Relaxed structures from a DFT study of these cases:
- H2 adsorbed on a disordered RuO2 layer on Ru(0001), with 3.8 OH per nm² (a model of ruthenium's native oxide), carrying the product of O-H* + Ru(tmm)(CO)3 → O-Ru(CO)3(tmm·H)*
- the reaction Ru(CO)3(tmm·H)* + H2 → RuH(CO)3* + tmm·H2 on a disordered RuO2 layer on Ru(0001), with 3.8 OH per nm² (a model of ruthenium's native oxide), carrying the product of O-H* + Ru(tmm)(CO)3 → O-Ru(CO)3(tmm·H)*
- the reaction Ru(CO)3(tmm·H)* + H2 → RuH(CO)3(tmm·H)* + H* (with that H on an atom that held the fragment) on a disordered RuO2 layer on Ru(0001), with 3.8 OH per nm² (a model of ruthenium's native oxide), carrying the product of O-H* + Ru(tmm)(CO)3 → O-Ru(CO)3(tmm·H)*

They can include metastable forms and reference structures, such as a clean host or a free molecule. Learned potentials proposed many of the starting structures, and made any amorphous part.

A slab (C7H14O38Ru92, net moment 3 μB), relaxed in r2SCAN+rVV10 with the first 25 atoms held:
151
Lattice="13.485 0 0 -6.7425 11.6784 0 0 0 27.5" pbc="T T F"
Ru 1.348 0.779 6
Ru 4.045 0.779 6
Ru 6.742 0.779 6
Ru 9.44 0.779 6
Ru 12.136 0.779 6
Ru 0 3.114 6
Ru 2.697 3.114 6
Ru 5.394 3.114 6
Ru 8.091 3.114 6
Ru 10.788 3.114 6
Ru -1.348 5.45 6
Ru 1.348 5.45 6
Ru 4.045 5.45 6
Ru 6.742 5.45 6
Ru 9.44 5.45 6
Ru -2.697 7.786 6
Ru 0 7.786 6
Ru 2.697 7.786 6
Ru 5.394 7.786 6
Ru 8.091 7.786 6
Ru -4.045 10.121 6
Ru -1.348 10.121 6
Ru 1.348 10.121 6
Ru 4.045 10.121 6
Ru 6.742 10.121 6
Ru 5.388 1.561 8.03
Ru 1.338 3.898 8.026
Ru 4.037 3.902 8.041
Ru 9.432 3.88 8.015
Ru -2.681 6.225 8.023
Ru -0.018 6.245 8.034
Ru -4.042 8.546 8.04
Ru 1.353 8.566 8.037
Ru 6.742 8.563 8.018
Ru -5.372 10.913 8.043
Ru -2.7 10.887 8.039
Ru 0.003 1.541 8.06
Ru 8.099 1.547 8.068
Ru 10.781 1.542 8.074
Ru 2.669 1.566 8.064
Ru -1.359 3.894 8.058
Ru 6.745 3.881 8.062
Ru 2.73 6.235 8.054
Ru 5.41 6.207 8.074
Ru 8.074 6.237 8.055
Ru -1.345 8.57 8.051
Ru 4.071 8.589 8.066
Ru -0.001 10.892 8.061
Ru 2.713 10.889 8.102
Ru 5.394 10.913 8.072
Ru 9.438 5.418 10.038
Ru 1.344 5.525 10.029
Ru 6.682 0.753 10.114
Ru 4.035 0.869 10.096
Ru 5.38 3.087 10.108
Ru 8.098 3.06 10.116
Ru 10.741 3.089 10.059
Ru -0.032 3.183 10.075
Ru 2.605 3.166 10.134
Ru 6.775 5.358 10.147
Ru -2.687 7.738 10.088
Ru 5.425 7.693 10.144
Ru -0.016 7.795 10.115
Ru 2.776 7.79 10.103
Ru 8.17 7.781 10.127
Ru 1.251 10.026 10.149
Ru -3.996 10.068 10.105
Ru 6.826 10.245 10.068
Ru 1.303 0.822 10.186
Ru 9.434 0.849 10.203
Ru 12.162 0.813 10.172
Ru -1.302 5.44 10.169
Ru 4.101 5.452 10.159
Ru -1.3 10.125 10.161
Ru 4.247 10.05 10.276
O 2.608 10.764 11.387
O -0.592 4.272 11.763
O -2.705 9.891 11.825
O 8.88 2.188 11.95
O 6.578 0.57 12.038
O 3.981 1.302 11.97
O 9.506 5.107 11.958
O 1.189 6.081 11.998
O 5.699 7.374 12.04
O 2.238 3.447 12.102
O 8.467 7.657 12.125
O 2.991 7.949 12.08
O 1.253 0.968 12.227
O 11.84 1.087 12.202
Ru 6.827 8.908 12.236
O 5.076 9.928 12.215
Ru 4.113 3.257 12.346
O 6.887 4.801 12.285
Ru -3.926 11.494 12.341
O 4.157 5.275 12.404
Ru 6.478 11.352 12.432
Ru 6.859 2.468 12.459
Ru -2.986 8.042 12.634
Ru -2.151 5.501 12.711
Ru -0.272 7.487 12.679
Ru 1.692 9.365 12.67
Ru -0.802 10.441 12.789
O -5.412 10.253 12.929
Ru 0.854 4.538 13.146
O 11.013 3.67 13.314
Ru 8.255 5.873 13.253
Ru 2.662 6.436 13.253
Ru 5.788 5.977 13.484
O 5.334 2.73 13.562
O -1.422 8.705 13.596
Ru 12.064 2.046 13.844
Ru 9.329 2.8 13.775
O -0.54 5.822 13.788
O -3.388 6.542 13.818
O 1.3 7.823 13.826
O 0.767 10.56 13.8
O -2.436 11.292 13.861
O 0.113 2.987 14.01
H 4.571 0.525 14.07
H 7.748 0.776 14.117
O 7.658 1.745 14.232
O 12.825 0.232 14.315
O 8.439 4.3 14.338
O 7.125 7.065 14.315
H 4.158 9.891 14.276
O 4.271 6.954 14.449
O 2.271 4.888 14.596
O 10.543 1.967 14.935
H 3.45 11.421 14.871
H 6.396 4.169 15.021
O 5.676 4.82 14.995
C 3.756 10.415 15.145
H 4.208 6.482 15.294
H 1.836 5.198 15.402
O -4.272 9.474 15.428
H 2.864 9.875 15.486
C -5.131 10.217 15.525
H 5.642 8.595 15.616
Ru 6.846 11.266 16.17
C 0.943 1.314 16.343
C 4.709 10.403 16.298
C 5.627 9.341 16.402
O 1.502 2.284 16.556
H 7.64 6.667 16.682
H 10.945 0.71 16.937
C 4.812 11.522 17.163
H 7.848 6.629 17.397
H 5.974 8.993 17.368
C -6.03 10.864 17.885
H 5.037 11.374 18.212
O -5.663 10.647 18.946

A slab (C7H14O38Ru92, net moment 3 μB), relaxed in r2SCAN+rVV10 with the first 25 atoms held:
151
Lattice="13.485 0 0 -6.7425 11.6784 0 0 0 27.5" pbc="T T F"
Ru 1.348 0.779 6
Ru 4.045 0.779 6
Ru 6.742 0.779 6
Ru 9.44 0.779 6
Ru 12.136 0.779 6
Ru 0 3.114 6
Ru 2.697 3.114 6
Ru 5.394 3.114 6
Ru 8.091 3.114 6
Ru 10.788 3.114 6
Ru -1.348 5.45 6
Ru 1.348 5.45 6
Ru 4.045 5.45 6
Ru 6.742 5.45 6
Ru 9.44 5.45 6
Ru -2.697 7.786 6
Ru 0 7.786 6
Ru 2.697 7.786 6
Ru 5.394 7.786 6
Ru 8.091 7.786 6
Ru -4.045 10.121 6
Ru -1.348 10.121 6
Ru 1.348 10.121 6
Ru 4.045 10.121 6
Ru 6.742 10.121 6
Ru 5.388 1.561 8.029
Ru 1.338 3.898 8.026
Ru 4.037 3.902 8.041
Ru 9.432 3.88 8.015
Ru -2.681 6.225 8.023
Ru -0.018 6.245 8.034
Ru -4.042 8.546 8.04
Ru 1.353 8.566 8.037
Ru 6.742 8.562 8.018
Ru -5.372 10.913 8.043
Ru -2.7 10.887 8.039
Ru 0.004 1.541 8.06
Ru 8.099 1.547 8.068
Ru 10.781 1.542 8.074
Ru 2.669 1.566 8.065
Ru -1.359 3.894 8.058
Ru 6.745 3.881 8.062
Ru 2.73 6.235 8.054
Ru 5.41 6.207 8.074
Ru 8.074 6.237 8.056
Ru -1.345 8.57 8.051
Ru 4.071 8.589 8.066
Ru -0.001 10.892 8.06
Ru 2.713 10.889 8.102
Ru 5.394 10.913 8.071
Ru 9.438 5.418 10.039
Ru 1.344 5.525 10.029
Ru 6.682 0.753 10.114
Ru 4.035 0.869 10.096
Ru 5.38 3.087 10.107
Ru 8.098 3.06 10.116
Ru 10.741 3.09 10.058
Ru -0.032 3.183 10.075
Ru 2.605 3.166 10.134
Ru 6.775 5.358 10.148
Ru -2.687 7.737 10.088
Ru 5.426 7.693 10.144
Ru -0.016 7.795 10.115
Ru 2.776 7.79 10.103
Ru 8.17 7.781 10.128
Ru 1.251 10.026 10.148
Ru -3.996 10.068 10.105
Ru 6.826 10.245 10.067
Ru 1.303 0.822 10.187
Ru 9.434 0.849 10.203
Ru 12.161 0.814 10.171
Ru -1.301 5.44 10.169
Ru 4.102 5.452 10.159
Ru -1.299 10.125 10.161
Ru 4.248 10.051 10.276
O 2.608 10.764 11.387
O -0.593 4.273 11.763
O -2.705 9.89 11.825
O 8.881 2.186 11.949
O 6.579 0.569 12.038
O 3.982 1.303 11.97
O 9.505 5.108 11.958
O 1.189 6.082 11.998
O 5.701 7.376 12.041
O 2.238 3.448 12.102
O 8.466 7.658 12.126
O 2.992 7.95 12.08
O 1.255 0.969 12.228
O 11.842 1.087 12.201
Ru 6.828 8.91 12.237
O 5.077 9.93 12.215
Ru 4.113 3.258 12.346
O 6.886 4.802 12.285
Ru -3.925 11.494 12.341
O 4.157 5.277 12.404
Ru 6.48 11.354 12.432
Ru 6.859 2.466 12.459
Ru -2.986 8.041 12.634
Ru -2.152 5.502 12.712
Ru -0.272 7.487 12.68
Ru 1.693 9.366 12.67
Ru -0.802 10.439 12.788
O -5.411 10.253 12.929
Ru 0.854 4.538 13.145
O 11.011 3.672 13.316
Ru 8.253 5.872 13.255
Ru 2.663 6.437 13.253
Ru 5.788 5.978 13.484
O 5.334 2.73 13.561
O -1.423 8.704 13.597
Ru 12.063 2.047 13.843
Ru 9.328 2.799 13.774
O -0.54 5.822 13.788
O -3.388 6.542 13.82
O 1.301 7.823 13.826
O 0.767 10.559 13.8
O -2.435 11.292 13.86
O 0.113 2.987 14.006
H 4.573 0.525 14.068
H 7.748 0.774 14.116
O 7.658 1.743 14.232
O 12.825 0.234 14.314
O 8.436 4.297 14.336
O 7.128 7.059 14.322
H 4.166 9.888 14.279
O 4.272 6.956 14.449
O 2.272 4.887 14.594
O 10.541 1.963 14.933
H 3.453 11.416 14.872
H 6.383 4.161 15.016
O 5.671 4.82 14.994
C 3.763 10.412 15.148
H 4.209 6.484 15.294
H 1.839 5.195 15.402
O -4.268 9.487 15.436
H 2.874 9.868 15.491
C -5.126 10.231 15.528
H 5.661 8.603 15.62
Ru 6.851 11.28 16.17
C 0.953 1.327 16.33
C 4.717 10.407 16.299
C 5.642 9.35 16.404
O 1.522 2.294 16.532
H 10.942 0.711 16.937
C 4.815 11.527 17.163
H 5.99 9.008 17.372
C -6.024 10.899 17.889
H 5.044 11.383 18.212
H -0.596 2.163 19.006
O -5.655 10.691 18.951
H -0.148 1.968 19.565

A slab (C3H6O38Ru92, net moment 3 μB), relaxed in r2SCAN+rVV10 with the first 25 atoms held:
139
Lattice="13.485 0 0 -6.7425 11.6784 0 0 0 27.5" pbc="T T F"
Ru 1.348 0.779 6
Ru 4.045 0.779 6
Ru 6.742 0.779 6
Ru 9.44 0.779 6
Ru 12.136 0.779 6
Ru 0 3.114 6
Ru 2.697 3.114 6
Ru 5.394 3.114 6
Ru 8.091 3.114 6
Ru 10.788 3.114 6
Ru -1.348 5.45 6
Ru 1.348 5.45 6
Ru 4.045 5.45 6
Ru 6.742 5.45 6
Ru 9.44 5.45 6
Ru -2.697 7.786 6
Ru 0 7.786 6
Ru 2.697 7.786 6
Ru 5.394 7.786 6
Ru 8.091 7.786 6
Ru -4.045 10.121 6
Ru -1.348 10.121 6
Ru 1.348 10.121 6
Ru 4.045 10.121 6
Ru 6.742 10.121 6
Ru 5.387 1.56 8.03
Ru 1.338 3.898 8.025
Ru 4.036 3.902 8.041
Ru 9.433 3.879 8.014
Ru -2.681 6.225 8.024
Ru -0.019 6.245 8.034
Ru -4.043 8.545 8.041
Ru 1.353 8.567 8.036
Ru 6.742 8.56 8.017
Ru -5.371 10.915 8.037
Ru -2.7 10.889 8.039
Ru 0.004 1.538 8.065
Ru 8.099 1.548 8.068
Ru 10.783 1.543 8.073
Ru 2.669 1.566 8.071
Ru -1.36 3.895 8.058
Ru 6.745 3.881 8.062
Ru 2.731 6.236 8.053
Ru 5.41 6.207 8.073
Ru 8.074 6.237 8.054
Ru -1.347 8.57 8.051
Ru 4.072 8.59 8.066
Ru -0.001 10.893 8.06
Ru 2.714 10.889 8.102
Ru 5.394 10.914 8.069
Ru 9.438 5.418 10.037
Ru 1.345 5.527 10.027
Ru 6.684 0.754 10.114
Ru 4.035 0.871 10.101
Ru 5.382 3.089 10.107
Ru 8.096 3.06 10.116
Ru 10.742 3.091 10.058
Ru -0.031 3.187 10.074
Ru 2.605 3.169 10.137
Ru 6.774 5.359 10.147
Ru -2.688 7.737 10.092
Ru 5.425 7.693 10.142
Ru -0.017 7.798 10.113
Ru 2.775 7.794 10.1
Ru 8.165 7.78 10.127
Ru 1.25 10.028 10.147
Ru -3.992 10.063 10.104
Ru 6.829 10.249 10.061
Ru 1.31 0.829 10.2
Ru 12.17 0.811 10.188
Ru 9.434 0.85 10.202
Ru -1.301 5.438 10.169
Ru 4.102 5.453 10.159
Ru -1.301 10.128 10.158
Ru 4.254 10.05 10.28
O 2.608 10.77 11.383
O -0.586 4.274 11.764
O -2.722 9.895 11.822
O 6.577 0.57 12.038
O 3.99 1.31 11.977
O 8.885 2.192 11.956
O 9.499 5.112 11.956
O 1.187 6.102 11.991
O 5.687 7.381 12.041
O 2.241 3.468 12.103
O 8.448 7.658 12.124
O 2.988 7.967 12.073
O 1.28 0.998 12.235
O 11.868 1.101 12.21
Ru 6.807 8.919 12.239
O 5.065 9.946 12.227
Ru 4.112 3.268 12.349
O 6.882 4.8 12.284
Ru -3.92 11.51 12.344
O 4.152 5.287 12.401
Ru 6.495 11.351 12.387
Ru 6.859 2.467 12.457
Ru -3.003 8.048 12.634
Ru -2.157 5.505 12.714
Ru -0.279 7.502 12.676
Ru 1.69 9.379 12.67
Ru -0.808 10.443 12.792
O -5.415 10.259 12.898
Ru 0.863 4.562 13.144
Ru 2.66 6.454 13.249
O 11.007 3.684 13.319
Ru 8.246 5.87 13.255
Ru 5.784 5.983 13.484
O 5.344 2.745 13.553
O -1.437 8.708 13.593
Ru 12.083 2.078 13.827
Ru 9.33 2.793 13.779
O -0.541 5.836 13.782
O -3.394 6.545 13.817
O 1.297 7.835 13.82
O 0.762 10.563 13.801
O -2.464 11.271 13.872
O 0.14 3.014 14.011
H 4.532 0.494 14.131
H 7.752 0.775 14.125
O 7.659 1.745 14.227
O 12.941 0.317 14.337
O 8.436 4.291 14.337
O 7.127 7.058 14.317
O 4.274 6.983 14.424
O 2.258 4.931 14.606
O 10.555 1.924 14.891
H 6.371 4.163 15.016
O 5.663 4.826 14.991
H 4.214 6.577 15.301
H 1.813 5.266 15.396
O 2.938 1.969 15.46
O -4.505 9.244 15.525
C -5.185 10.153 15.528
C 2.037 1.291 15.672
Ru 0.589 0.221 15.946
H -0.171 1.585 16.398
C 1.066 0.085 17.767
O 1.308 0.051 18.883

A slab (C3H6O38Ru92, net moment 1.9 μB), relaxed in r2SCAN+rVV10 with the first 25 atoms held:
139
Lattice="13.485 0 0 -6.7425 11.6784 0 0 0 27.5" pbc="T T F"
Ru 1.348 0.779 6
Ru 4.045 0.779 6
Ru 6.742 0.779 6
Ru 9.44 0.779 6
Ru 12.136 0.779 6
Ru 0 3.114 6
Ru 2.697 3.114 6
Ru 5.394 3.114 6
Ru 8.091 3.114 6
Ru 10.788 3.114 6
Ru -1.348 5.45 6
Ru 1.348 5.45 6
Ru 4.045 5.45 6
Ru 6.742 5.45 6
Ru 9.44 5.45 6
Ru -2.697 7.786 6
Ru 0 7.786 6
Ru 2.697 7.786 6
Ru 5.394 7.786 6
Ru 8.091 7.786 6
Ru -4.045 10.121 6
Ru -1.348 10.121 6
Ru 1.348 10.121 6
Ru 4.045 10.121 6
Ru 6.742 10.121 6
Ru 5.388 1.558 8.025
Ru 1.335 3.9 8.021
Ru 4.039 3.906 8.035
Ru 9.433 3.882 8.018
Ru -2.682 6.221 8.029
Ru -0.022 6.243 8.036
Ru -4.045 8.545 8.041
Ru -1.348 8.569 8.048
Ru 1.354 8.565 8.036
Ru 6.743 8.564 8.029
Ru -5.375 10.914 8.04
Ru -2.702 10.888 8.037
Ru -0.001 1.543 8.066
Ru 8.1 1.545 8.064
Ru 10.788 1.538 8.077
Ru 2.674 1.564 8.058
Ru -1.36 3.896 8.06
Ru 6.744 3.884 8.056
Ru 2.731 6.237 8.052
Ru 5.412 6.21 8.075
Ru 8.075 6.237 8.059
Ru 4.074 8.591 8.067
Ru 0 10.891 8.059
Ru 2.717 10.888 8.107
Ru 5.399 10.912 8.07
Ru 9.439 5.419 10.047
Ru 1.344 5.525 10.023
Ru 6.681 0.75 10.107
Ru 4.036 0.869 10.096
Ru 5.381 3.086 10.095
Ru 8.099 3.06 10.101
Ru 10.743 3.09 10.059
Ru -0.031 3.19 10.079
Ru 2.61 3.17 10.111
Ru 6.774 5.355 10.147
Ru -2.691 7.732 10.086
Ru 5.427 7.696 10.15
Ru -0.019 7.797 10.111
Ru 2.782 7.793 10.1
Ru 8.167 7.778 10.138
Ru 1.249 10.024 10.146
Ru -3.997 10.063 10.104
Ru 6.83 10.262 10.084
Ru 1.324 0.828 10.164
Ru 9.43 0.848 10.198
Ru 12.179 0.821 10.215
Ru -1.312 5.438 10.183
Ru 4.103 5.453 10.155
Ru -1.301 10.126 10.154
Ru 4.252 10.052 10.287
O 2.609 10.764 11.381
O -0.589 4.251 11.799
O -2.746 9.843 11.809
O 8.826 2.214 11.923
O 6.553 0.573 12.027
O 3.982 1.298 11.97
O 9.522 5.081 11.968
O 1.186 6.111 11.977
O 5.708 7.385 12.045
O 2.261 3.473 12.074
O 8.455 7.64 12.14
O 3.001 7.941 12.076
O 1.286 0.969 12.189
O 11.863 1.139 12.178
O 5.08 9.962 12.242
Ru 4.124 3.254 12.333
O 6.876 4.779 12.293
Ru 6.826 8.931 12.257
Ru -3.924 11.486 12.345
O 4.163 5.275 12.387
Ru 6.474 11.388 12.438
Ru 6.797 2.477 12.456
Ru -2.993 8.001 12.63
Ru -0.282 7.483 12.678
Ru 1.698 9.358 12.664
Ru -2.144 5.46 12.762
Ru -0.816 10.411 12.76
O -5.423 10.274 12.95
Ru 0.898 4.562 13.122
Ru 2.661 6.433 13.243
Ru 8.249 5.843 13.263
O 10.971 3.681 13.466
Ru 5.789 5.977 13.481
O 5.291 2.725 13.595
O -1.439 8.687 13.591
Ru 9.228 2.795 13.748
O -0.512 5.81 13.807
O -3.398 6.521 13.836
O 1.296 7.827 13.821
O 0.76 10.562 13.761
O -2.427 11.235 13.831
O 0.321 2.881 13.912
Ru 12.035 2.079 13.989
H 4.592 0.454 14.075
H 7.707 0.763 14.08
O 7.575 1.728 14.202
O 7.136 7.03 14.328
O 13.077 0.454 14.384
O 8.404 4.29 14.418
O 4.272 6.985 14.401
O 2.278 4.908 14.609
O 10.284 1.732 14.756
H 6.393 4.196 15.041
O 5.646 4.815 14.984
H 4.219 6.619 15.296
H 1.821 5.31 15.362
C 2.377 1.406 15.722
Ru 0.505 1.806 15.667
H -1.221 2.478 15.671
O 3.5 1.298 15.867
C 0.859 3.294 16.774
C 0.167 0.672 17.15
O 1.037 4.207 17.435
O 6.679 11.671 18.032

A slab (C7H14O38Ru92, net moment 3.7 μB), relaxed in r2SCAN+rVV10 with the first 25 atoms held:
151
Lattice="13.485 0 0 -6.7425 11.6784 0 0 0 27.5" pbc="T T F"
Ru 1.348 0.779 6
Ru 4.045 0.779 6
Ru 6.742 0.779 6
Ru 9.44 0.779 6
Ru 12.136 0.779 6
Ru 0 3.114 6
Ru 2.697 3.114 6
Ru 5.394 3.114 6
Ru 8.091 3.114 6
Ru 10.788 3.114 6
Ru -1.348 5.45 6
Ru 1.348 5.45 6
Ru 4.045 5.45 6
Ru 6.742 5.45 6
Ru 9.44 5.45 6
Ru -2.697 7.786 6
Ru 0 7.786 6
Ru 2.697 7.786 6
Ru 5.394 7.786 6
Ru 8.091 7.786 6
Ru -4.045 10.121 6
Ru -1.348 10.121 6
Ru 1.348 10.121 6
Ru 4.045 10.121 6
Ru 6.742 10.121 6
Ru 5.387 1.559 8.026
Ru 1.333 3.898 8.018
Ru 4.039 3.906 8.036
Ru 9.435 3.884 8.018
Ru -2.682 6.223 8.026
Ru -0.022 6.245 8.035
Ru -4.045 8.545 8.043
Ru -1.348 8.569 8.048
Ru 1.353 8.566 8.035
Ru 6.745 8.562 8.027
Ru -5.373 10.916 8.039
Ru -2.702 10.888 8.039
Ru 0.002 1.54 8.07
Ru 8.098 1.546 8.062
Ru 10.788 1.538 8.076
Ru 2.668 1.561 8.063
Ru -1.358 3.899 8.059
Ru 6.744 3.886 8.056
Ru 2.732 6.239 8.05
Ru 5.413 6.211 8.076
Ru 8.078 6.238 8.061
Ru 4.075 8.59 8.068
Ru -0.002 10.892 8.059
Ru 2.717 10.889 8.104
Ru 5.399 10.911 8.065
Ru 1.35 5.526 10.018
Ru 6.682 0.752 10.109
Ru 4.035 0.866 10.096
Ru 5.381 3.087 10.095
Ru 8.09 3.062 10.094
Ru 10.737 3.088 10.06
Ru -0.029 3.185 10.075
Ru 2.615 3.17 10.106
Ru 6.779 5.356 10.147
Ru 9.444 5.417 10.052
Ru -2.69 7.732 10.088
Ru -0.017 7.8 10.109
Ru 2.78 7.798 10.099
Ru 8.17 7.777 10.143
Ru 1.25 10.027 10.143
Ru -3.986 10.061 10.111
Ru 6.834 10.261 10.076
Ru 1.315 0.834 10.196
Ru 12.173 0.834 10.219
Ru 9.427 0.852 10.195
Ru -1.301 5.454 10.2
Ru 4.104 5.454 10.157
Ru 5.429 7.697 10.156
Ru -1.303 10.128 10.153
Ru 4.252 10.051 10.279
O 2.606 10.768 11.379
O -0.608 4.293 11.759
O -2.763 9.843 11.83
O 8.861 2.201 11.929
O 6.552 0.571 12.031
O 3.973 1.287 11.974
O 9.556 5.045 11.974
O 1.216 6.099 11.971
O 2.275 3.476 12.069
O 5.707 7.372 12.053
O 8.463 7.628 12.145
O 3.015 7.976 12.069
O 1.273 0.999 12.23
O 11.898 1.161 12.16
Ru 6.823 8.922 12.243
O 5.063 9.946 12.223
Ru 4.133 3.245 12.336
O 6.901 4.77 12.294
Ru -3.95 11.487 12.35
Ru 6.812 2.476 12.441
O 4.18 5.27 12.393
Ru 6.44 11.395 12.385
Ru -2.979 7.988 12.637
Ru -0.26 7.476 12.673
Ru 1.691 9.367 12.657
Ru -2.119 5.444 12.762
Ru -0.826 10.427 12.775
O -5.46 10.289 12.94
Ru 0.911 4.55 13.116
Ru 2.691 6.449 13.236
Ru 8.282 5.824 13.263
O 11.037 3.639 13.537
Ru 5.817 5.961 13.487
O 5.315 2.721 13.58
O -1.417 8.681 13.586
Ru 9.265 2.788 13.745
O 0.264 3.025 13.833
O -0.486 5.819 13.801
O -3.375 6.5 13.839
O 1.323 7.825 13.81
O 0.752 10.557 13.772
O -2.462 11.228 13.856
H 4.513 0.447 14.145
H 7.716 0.777 14.074
O 7.59 1.743 14.187
Ru 12.168 2.081 14.201
O 7.165 7.007 14.343
O 12.81 0.283 14.362
O 8.464 4.269 14.445
O 4.297 6.93 14.443
O 2.303 4.897 14.577
O 10.285 1.672 14.715
H 6.435 4.178 15.047
O 5.683 4.789 14.986
H -4.231 8.679 15.134
H -3.823 9.302 15.067
H 6.021 9.283 15.106
H 4.444 10.114 15.063
O 2.745 1.63 15.243
H 4.228 6.438 15.276
H 1.838 5.226 15.358
C 1.692 1.322 15.57
C 5.194 9.662 15.71
C -1.211 2.732 16.015
Ru -0.024 0.823 16.212
H 4.742 8.796 16.2
H 7.688 9.854 16.703
H 10.612 0.081 16.784
O -1.507 3.536 16.793
C 5.661 10.584 16.788
C 7.029 10.554 17.205
C 4.838 11.615 17.248
C 0.46 1.558 17.864
H 11.703 0.354 18.24
H 7.278 10.744 18.242
O 0.76 2.023 18.865

A slab (C7H14O38Ru92, net moment 3.1 μB), relaxed in r2SCAN+rVV10 with the first 25 atoms held:
151
Lattice="13.485 0 0 -6.7425 11.6784 0 0 0 27.5" pbc="T T F"
Ru 1.348 0.779 6
Ru 4.045 0.779 6
Ru 6.742 0.779 6
Ru 9.44 0.779 6
Ru 12.136 0.779 6
Ru 0 3.114 6
Ru 2.697 3.114 6
Ru 5.394 3.114 6
Ru 8.091 3.114 6
Ru 10.788 3.114 6
Ru -1.348 5.45 6
Ru 1.348 5.45 6
Ru 4.045 5.45 6
Ru 6.742 5.45 6
Ru 9.44 5.45 6
Ru -2.697 7.786 6
Ru 0 7.786 6
Ru 2.697 7.786 6
Ru 5.394 7.786 6
Ru 8.091 7.786 6
Ru -4.045 10.121 6
Ru -1.348 10.121 6
Ru 1.348 10.121 6
Ru 4.045 10.121 6
Ru 6.742 10.121 6
Ru 5.388 1.561 8.029
Ru 1.338 3.898 8.027
Ru 4.036 3.902 8.041
Ru 9.433 3.881 8.014
Ru -2.681 6.224 8.023
Ru -0.018 6.244 8.035
Ru -4.043 8.546 8.04
Ru -1.346 8.569 8.049
Ru 1.353 8.566 8.036
Ru 6.743 8.563 8.02
Ru -5.373 10.914 8.044
Ru -2.701 10.888 8.038
Ru 0.004 1.541 8.061
Ru 8.099 1.547 8.067
Ru 10.781 1.542 8.075
Ru 2.669 1.567 8.065
Ru -1.359 3.894 8.058
Ru 6.745 3.881 8.062
Ru 2.73 6.235 8.054
Ru 5.41 6.207 8.074
Ru 8.074 6.237 8.056
Ru 4.072 8.589 8.066
Ru 0 10.892 8.059
Ru 2.714 10.888 8.101
Ru 5.395 10.912 8.073
Ru 9.438 5.419 10.038
Ru 1.343 5.525 10.029
Ru 6.683 0.753 10.111
Ru 4.035 0.868 10.095
Ru 5.382 3.087 10.107
Ru 8.096 3.059 10.114
Ru 10.741 3.09 10.058
Ru -0.032 3.183 10.076
Ru 2.604 3.165 10.136
Ru 6.775 5.358 10.147
Ru -2.688 7.736 10.086
Ru 5.426 7.692 10.145
Ru -0.016 7.796 10.114
Ru 2.776 7.789 10.103
Ru 8.17 7.78 10.129
Ru 1.251 10.026 10.147
Ru -3.993 10.066 10.106
Ru 6.827 10.249 10.074
Ru 1.304 0.822 10.19
Ru 9.435 0.849 10.202
Ru 12.16 0.814 10.172
Ru -1.302 5.441 10.17
Ru 4.102 5.452 10.159
Ru -1.298 10.127 10.156
Ru 4.25 10.05 10.276
O 2.61 10.762 11.385
O -0.596 4.272 11.764
O -2.716 9.879 11.819
O 8.888 2.183 11.946
O 6.584 0.567 12.032
O 3.978 1.299 11.968
O 9.503 5.108 11.958
O 1.186 6.081 11.998
O 5.704 7.376 12.041
O 2.235 3.448 12.103
O 8.466 7.654 12.128
O 2.994 7.945 12.078
O 1.255 0.963 12.237
O 11.842 1.083 12.201
Ru 6.832 8.911 12.241
O 5.08 9.927 12.214
Ru 4.109 3.258 12.341
O 6.885 4.801 12.282
Ru -3.927 11.487 12.346
O 4.153 5.276 12.403
Ru 6.48 11.35 12.45
Ru 6.864 2.464 12.452
Ru -2.989 8.036 12.633
Ru -2.154 5.502 12.714
Ru -0.275 7.488 12.679
Ru 1.696 9.363 12.666
Ru -0.804 10.433 12.778
O -5.41 10.248 12.954
Ru 0.849 4.539 13.149
O 11.005 3.677 13.322
Ru 8.25 5.869 13.256
Ru 2.659 6.436 13.254
O 5.341 2.73 13.547
Ru 5.785 5.976 13.483
O -1.427 8.703 13.595
Ru 12.052 2.048 13.843
Ru 9.326 2.797 13.774
O -0.543 5.824 13.791
O -3.392 6.54 13.823
O 1.299 7.824 13.825
O 0.763 10.559 13.789
O -2.414 11.283 13.846
O 0.105 2.983 14.004
H 4.582 0.518 14.058
H 7.746 0.767 14.107
O 7.657 1.736 14.227
H 4.139 9.879 14.186
O 12.784 0.245 14.334
O 8.429 4.293 14.336
O 7.127 7.052 14.325
O 4.269 6.952 14.447
H 2.555 1.856 14.618
O 2.247 4.908 14.614
H 3.378 11.376 14.798
O 10.533 1.963 14.939
H 3.111 2.131 15.035
H 6.38 4.159 15.014
O 5.663 4.813 14.991
C 3.694 10.367 15.054
H 4.206 6.483 15.294
H 1.793 5.241 15.4
H 2.801 9.803 15.351
H 5.687 8.639 15.516
O -4.241 9.831 15.604
C -5.174 10.479 15.68
C 4.599 10.344 16.242
C 5.587 9.342 16.335
Ru 6.67 11.348 16.257
C 0.495 1.483 16.588
H 10.666 0.574 16.945
O 0.829 2.518 16.928
C 4.578 11.418 17.163
H 5.905 8.962 17.3
C -6.285 10.935 17.996
H 4.768 11.239 18.215
O -5.961 10.697 19.067
